Computed values

* the reaction cyclo[CCCHCHCH]* → CHCHCHCC* on Al-terminated RuAl(100) precovered with 5.6 Cl per nm², 1.07 nm² cell: r2SCAN+rVV10//rev-vdW-DF2 (remark: the same calculation in rev-vdW-DF2 missed its lab check on clean surfaces' barriers; the surface itself rearranges; the search may have missed a lower arrangement of the layer) reverse activation barrier from the adsorbed product 1.12 eV
* (2×1) Si(100) with Cl on every dimer atom, one each, etch step (*Si)GeCl3 + Cl(g) → *Si• + GeCl4(g) (Cl• breaking the last Ge-Si back bond, from the Ge side; once the site has reacted with 2 Cl2; Ge in place of the reacting Si atom), A = 1.18 nm² per surface cell: rev-vdW-DF2//r2SCAN+rVV10 (remark: r2SCAN+rVV10 missed its lab check on barriers; a lower path may exist; includes the strain of a crowded layer; its electronic state is in doubt; semilocal DFT tends to lower or remove radicals' barriers) reverse activation barrier relative to the adsorbed products 3.68 eV
* O-deficient orthorhombic Pca2_1 HfO<sub>2</sub> with uncompensated vacancies on 3.12% of the O sites, (111) film at -2% biaxial strain, Hf32O62 cell, uniform polarization reversal with the polar and spacer layers swapping roles: DFT (PBEsol) (remark: the same calculation in r2SCAN+rVV10 missed its lab check; real films switch at far lower fields) E<sub>c</sub> (intrinsic, max. path slope, forward) 15.2 MV/cm, E<sub>c</sub> (intrinsic, max. path slope, backward) 11.3 MV/cm
* Ge-I, O-O pair (O<sub>i</sub>–O<sub>i</sub>), at the measured lattice, charge 0, Cs symmetry, atom: the other of the defect's two O, with 2 Ge as neighbours: DFT (r2SCAN) bond angle θ(Ge-O-Ge) 121 degrees
* amorphous SiO2 with 4.1 OH per nm², reaction O-SiHMe(OEt)* + H2O → O-SiHMe(OH)* + EtOH (co-reactant's ligand exchange; following O-H* + SiHMe(OEt)2 → O-SiHMe(OEt)* + EtOH; the grafted Si is bonded to one O of the surface), 1.45 nm² cell: RPBE//r2SCAN+rVV10 (remark: not checked against measurements; one patch of a glass that a learned potential made) adsorption energy prior to reaction, negative for binding -0.20 eV, reaction energy from separated reactants to separated products -0.14 eV, best-site reaction energy including product desorption, from separated reactants to separated products (best of the sites found) -0.11 eV, E(adsorbed products) − E(separated reactants), before desorption 0.04 eV, desorption energy of the gaseous product -0.17 eV
* bare Cu(111), inhibitor layer of 1-hexyne (bound by BuCCH → C6H9* + ½ H2), 1.48 nm² cell: RPBE//r2SCAN+rVV10 (remark: r2SCAN+rVV10 missed its lab check on layers' densities and losses) maximum coverage before sites run out or added molecules gain over 0.8 eV less than the first 6.1 molecules per nm²
* substitutional In on the Ga site in freestanding GaS monolayer: r2SCAN+rVV10 (remark: a lower bound, as the guest's own compounds aren't counted; not checked against measurements) formation enthalpy of the neutral defect in the Ga-rich limit, with the In chemical potential set by solid In 0.31 eV, formation enthalpy of the neutral defect in the S-rich limit, with the In chemical potential set by solid In -1.15 eV
* hydroxylated α-Al<sub>2</sub>O<sub>3</sub>(0001) slab bearing 15.3 bridging OH per square nanometer of surface, band of the C-C stretch of CH bonded to two C (mixed with the antisymmetric deformation of CH3 bonded to C; the lower in wavenumber of 2 such; one mode per cell) at the reacting site after the step O-H* + Hf(MeCp)2Me(OMe) → O-Hf(MeCp)2(OMe)* + CH4, A<sub>cell</sub> = 1.4 nm²: rev-vdW-DF2 (remark: such values missed their lab check in r2SCAN+rVV10; the product may have lower forms) band position (harmonic approximation) 1414 cm^-1
* 4H-SiC, O-O pair (O<sub>i</sub>–O<sub>i</sub>), polytype 4H, total charge Q = -2, local symmetry Cs: RPBE at r2SCAN's lattice d(O–C) at the defect 1.443 Å, ⟨d(O–Si)⟩ over 2 Si neighbours of the defect O closest to Si 1.791 Å
* conversion of adsorbed AlH(CH<sub>3</sub>)<sub>2</sub> and adsorbed IrF<sub>6</sub> into adsorbed AlH(CH<sub>3</sub>)<sub>2</sub>F and adsorbed IrF<sub>5</sub> on Al/Ir-terminated IrAl(110): r2SCAN+rVV10//rev-vdW-DF2 (remark: this method puts whole depositions too far uphill; a bond is so stretched that an adsorbate may be little more than its pieces; the surface itself rearranges) energy of reaction with all species adsorbed separately -3.11 eV
* H-for-O substitution in a monoclinic HfO<sub>2</sub>(010) stack with W(110) electrodes on both sides, distance to the outermost electrode plane 1.5 Å, interface 1, neighbours: 1 Hf, 2 W, sheet density 9.4×10¹³ cm⁻²: LAK (remark: one site in one model; includes another atom's leaving its site) Bader electrons gained by the electrode from the defect 0.45, Q<sub>Bader</sub>(H) -0.62 e
* surface reaction H<sub>2</sub>O* + Br* ⟶ HBr* + OH* on the Mo(110) slab: harmonic transition-state theory on optB88-vdW//rev-vdW-DF2 (remark: the same calculation in rev-vdW-DF2 missed its lab check on barriers) log10 of the forward reaction rate per site in s⁻¹ at unit coverages and 200 °C 0.1, log10 of the forward reaction rate per site in s⁻¹ at unit coverages and 300 °C 2.3, log10 of the forward reaction rate per site in s⁻¹ at unit coverages and 400 °C 3.9, common logarithm of the rate constant of the back reaction in s⁻¹ per site, at 300 °C and unit coverages 11.6
* bare W(110), reaction [C4H10O3Si]H* + MoCl5 → [C4H10O3Si]MoCl4* + HCl at a full inhibitor layer of butyltrihydroxysilane (bound by Si(nBu)(OH)3 → SiC4H11O3* + ½ H2; 5.4 per nm²), 1.48 nm² cell: r2SCAN+rVV10 (remark: not checked against measurements; from a constrained structure, not a true saddle; the adsorbed precursor is ionized, so this holds only at about one per cell) reaction barrier from the adsorbed state 2.34 eV
* Rh(CH3)(CO)2 adsorbed on Rh(111): rev-vdW-DF2 shortest adsorbate-surface Rh-Rh bond length 2.49 Å, shortest adsorbate-to-substrate C–Rh bond distance 2.01 Å, d<sub>max</sub>(Rh-C) within the adsorbate 2.04 Å, d<sub>max</sub>(C-H) within the adsorbate 1.11 Å, rhodium–oxygen bond length in the adsorbate 2.21 Å, d<sub>max</sub>(C-O) within the adsorbate 1.24 Å
* W_2/θ-TaN(0001) with 1 ML NH occupying the next N sites, most stable 3D or vertical isomer: DFT (PBEsol) (remark: an idealized termination) shortest W-W bond length in the cluster 2.27 Å, d<sub>min</sub> to surface N 1.99 Å, sum of the Bader charges of the cluster atoms 0.89 e, cluster net spin magnetic moment from Hirshfeld analysis 2.6 μ_B, adhesion energy relative to the free cluster frozen in its supported geometry (positive = bound) 5.17 eV
* gas-phase dissociation Si(nPr)F3⁺ → SiF3 + nPr⁺ (rearranged): ωB97M-V//ωB97X-D3(BJ) (remark: not checked against measurements) dissociation energy (T = 0 K) 0.77 eV
* cubic BN, Sn on the B site (SnB), Δμ<sub>i</sub> = 0 for all elements, relative to the elemental phases: r2SCAN with HSE06 band edges (remark: not converged with the cell's size; not checked against measurements) formation energy (E<sub>F</sub> = E<sub>g</sub>/2) 10.94 eV, most stable charge state with the Fermi level at midgap 1 e
* the gas-phase reaction [Y(iPr)3]2 → 2 Y(iPr)3: a collision-limit estimate on ωB97M(2)//PBE0-D3(BJ) (remark: not checked against measurements) upper limit of log10 k∞ (k∞ in s⁻¹) at 200 °C -3.2, upper limit of log10 k∞ (k∞ in s⁻¹) at 300 °C 0.9, upper limit of log10 k∞ (k∞ in s⁻¹) at 400 °C 3.8
* rocksalt-structured MgO, (001) epilayer with +2% biaxial strain, sp. gr. I4/mmm, pseudocubic a ≤ b: r2SCAN+rVV10 (remark: this method missed its lab check; r2SCAN+rVV10 missed a lab check of how strain shifts anatase's soft mode) frequency of the soft mode polarized along a 348 cm^-1, b-axis soft-mode frequency 348 cm^-1, soft-mode wavenumber along c 457 cm^-1, fraction of the a-axis ionic permittivity due to the soft mode 1, soft-mode share of the b-axis lattice permittivity 1, soft-mode fraction of the ionic dielectric tensor component ε<sub>ion</sub>,cc 1
* bare, unpassivated (001) surface of the C54 polymorph of TiSi<sub>2</sub>, Cl atom (in Cl4Ta; bonded to Ta, and to Ti of the surface; Cl-Ta 2.53 Å, Cl-surface Ti 2.90 Å) of reacted TaCl5 (split into Cl4Ta (on Si and Ti) and Cl (on Ti)), 0.64 nm⁻² coverage: r2SCAN ΔSCF on r2SCAN+rVV10 geometries (remark: its lab check passed, but had no case like this; the thin slab distorts; the surface is metastable, as it has a lower form; other products may be lower) Cl 2p3/2 BE (vs. E<sub>F</sub>, one-point calibration to experiment) 198.83 eV
* isolated slab with 6 metal-atom layers built from bulk P21/c ZrO<sub>2</sub> in the (001) orientation, biaxially strained by -1.5%, no adsorbates: HSE06 on r2SCAN+rVV10 geometries (remark: not checked against measurements; the k-mesh can miss a band edge) ionisation energy (mean of both faces) 8.21 eV, average electron affinity (EA) of the top and bottom surfaces 3.10 eV, calculated bandgap (counting any surface states) 5.10 eV
* amorphous In-Ga-Zn oxide (In:Ga:Zn = 3:1:2), In atom (bonded to 6 O at 2.12 to 2.30 Å), defect-free, quenched sample 4: DFT (r2SCAN) (remark: such values missed their lab check, which had only other elements; a learned potential made the glass) ¹¹⁵In C_Q -75 MHz, η (EFG) 0.66
* gaseous c-C4F7, name: heptafluorocyclobutyl radical: PBE0-D3(BJ)//ωB97X-D3(BJ) (remark: not checked against measurements) vertical IP 10.79 eV, vertical EA 2.14 eV, VDE of the anion 3.78 eV
* amorphous InGaZnO4 of low density (5.24 g/cm³), O atom (of a hydroxyl; neighbours Zn at 1.98 Å (which has 4 O), In at 2.15 Å (5 O), In at 2.31 Å (4 O); H at 0.967 Å; 0.97 Å from the defect) at interstitial H (charge -1; as a hydroxyl; nearest metals Zn at 2.5 Å, In at 2.7 Å, In at 2.7 Å, Zn at 3.1 Å and In at 3.3 Å): r2SCAN ΔSCF (remark: a learned potential made the glass; it may ionize in a larger cell; metals trap two of the electrons, and in HSE06 such forms are almost never as stable as charge +1; includes a lasting rearrangement of the glass; without the cell's charged background, about 0.2 eV higher per unit of positive charge) O 1s binding energy relative to the average for oxygen in the defect-free film 1.09 eV
* reaction AlCpI2* → AlI2* + (Cp)* on Al-terminated Al3Ta(110): harmonic transition-state theory on rev-vdW-DF2 (remark: this method missed its lab check on barriers) log10(k<sub>f</sub>/s⁻¹) at 200 °C 7.9, log10(k<sub>f</sub>/s⁻¹) at 300 °C 8.7, log10(k<sub>f</sub>/s⁻¹) at 400 °C 9.3, common logarithm of the rate constant of the back reaction in s⁻¹ per site, at 300 °C and unit coverages 10.5, base-10 logarithm of the reactive sticking coefficient at 300 °C 0.0
* gas-phase reaction Ru(allyl)2 → Ru(allyl) + allyl: a collision-limit estimate on PBE0-D3(BJ) (remark: not checked against measurements; a ground state's spin is unsure) upper limit of log10 k∞ (k∞ in s⁻¹) at 200 °C -13.4, upper limit of log10 k∞ (k∞ in s⁻¹) at 300 °C -7.6, upper limit of log10 k∞ (k∞ in s⁻¹) at 400 °C -3.5
* gas-phase electron-impact dissociative ionization Si<sub>2</sub>H<sub>5</sub>Cl + e⁻ → H⁺ + SiH<sub>2</sub>ClSiH<sub>2</sub> + 2e⁻, parent molecule: chlorodisilane: B2GP-PLYP-D3(BJ)//ωB97X-D3(BJ) (remark: not checked against measurements) thermochemical threshold E<sub>th</sub>(0 K) 17.25 eV
* bare AlN(10-10), band of the antisymmetric C-H stretch of CH3 bonded to N (4 modes per cell) at the reacting site after the step SiMe3(NMe2) → SiMe3* + NMe2*, 0.9 nm² cell: r2SCAN+rVV10 (remark: the product may have lower forms) average length of the stretching bonds 1.103 Å, bond-parallel Cartesian force constant k<sub>∥</sub> between the two bonded atoms 26.8 eV/Å²
* amorphous HfO<sub>2</sub> with 6.7×10¹⁴ OH/cm², reaction O-[C4H12NSi]* + Hf(MeCp)2Me(OMe) → O-Hf(MeCp)2(OMe)* + [C4H12NSi]Me (Hf(MeCp)2Me(OMe) = methoxo(methyl)bis(methylcyclopentadienyl)hafnium) at a full inhibitor layer of bis(dimethylamino)dimethylsilane (bound by SiMe2(NMe2)2 + H* → SiC4H12N* + C2H7N; 1.7 per nm²), less one molecule per cell,, slab cell with a surface area of 1.19 nm²: rev-vdW-DF2//r2SCAN+rVV10 (remark: not checked against measurements; one patch of a glass that a learned potential made; other bonds change too) adsorbed-product state energy with respect to the isolated reactants -1.16 eV, reaction energy from the separated reactants to the separated products -0.23 eV
* gaseous RuOCl2, name: dichlorooxoruthenium: ωB97X-D3(BJ) (remark: a ground state's spin is unsure) interatomic distance d(Ru-O) 1.588 Å, central atom–ligand distance d(Ru–Cl) 2.194 Å, bond angle ∠(Cl–Ru–Cl) 110 degrees, θ(Cl–Ru–O) 125 degrees
* anatase-type TiO<sub>2</sub> with Ce occupying 1 of the Ti sites in 8 formula units, stress-free, space group Cmm2: r2SCAN+rVV10 (remark: not checked against measurements) smallest of the lattice parameters a, b and c 3.769 Å, median cell edge length 3.848 Å, maximum lattice parameter 10.085 Å, volume per f.u. 36.56 Å3, Δr<sub>max</sub> from ideal atomic positions 0.57 Å
* the gas-phase reaction InCl(NH2)2 → In(NH2)2 + Cl: r2SCAN-D4//PBE0-D3(BJ) (remark: not checked against measurements) bond-breaking enthalpy at 298 K 385.9 kJ/mol